First-principles data

We ran r²SCAN on cubic PtAl<sub>2</sub> intermetallic in Fm-3m, no. 225 (CaF2-type lattice, uniaxial strain perpendicular to (100), no lateral (Poisson) relaxation) and found that its spacing of the Al-Al neighbours stretched most by the load at 0% strain in tension is 2.949 Å, its spacing of the Al-Al neighbours stretched most by the load at 1.2% strain in tension is 2.985 Å, its spacing of the Al-Al neighbours stretched most by the load at 3% strain in tension is 3.038 Å, its spacing of the Al-Al neighbours stretched most by the load at 6% strain in tension is 3.126 Å, its spacing of the Al-Al neighbours stretched most by the load at 9% strain in tension is 3.215 Å and its spacing of the Al-Al neighbours stretched most by the load at 12% strain in tension is 3.303 Å.